First-principles data

[r²SCAN] Sc2Mn3Ir [P63/mmc]: volume per atom = 16.4 Å³ per atom